First-principles data

At the r2SCAN ΔSCF on r2SCAN+rVV10 geometries level, θ-TaN(0001), with a full layer of NH in the places of the next N (remark: its lab check passed, but had no case like this; an idealized termination; its calibration, in a metal, may not carry over) shows a core-level Ta 4f7/2 binding energy (interior line, in the bulk, from the Fermi level, calibrated to one measured line) of 23.52 eV.
According to PBEsol ΔSCF on r2SCAN+rVV10 geometries, a Ta atom (bonded to 5 Cl, and to O of the surface) of intact adsorbed TaCl5 on amorphous SiO$_{2}$ surface at a coverage of 4.1 Si-CH$_{3}$ groups per nm² (adsorption density 0.69 nm⁻²) (remark: its lab check passed, but had no case like this; one small patch, and a learned potential made the glass; its calibration, in a metal, may not carry over; less sure for a transition metal in a compound) has a core-level Ta 4f7/2 binding energy (from the vacuum level of the adsorbate-free surface, calibrated to one measured line) of 31.78 eV.